Simulation summary

We ran HSE06 on r2SCAN geometries on an O atom (of a hydroxyl; neighbours Ga at 1.87 Å (which has 4 O), In at 2.21 Å (6 O); H at 0.964 Å; 0.96 Å from the defect) at interstitial H (charge +1; as a hydroxyl; nearest metals Ga at 2.4 Å, In at 2.7 Å, Ga at 3.3 Å, Zn at 3.5 Å and Ga at 3.7 Å) in underdense amorphous InGaZnO4 of density 4.75 g/cm³ (remark: such values missed their lab check; a learned potential made the glass; the sign means little, as η is near 1) and found that its quadrupole coupling C_Q of ¹⁷O is 7.61 MHz and its field-gradient asymmetry η is 0.88.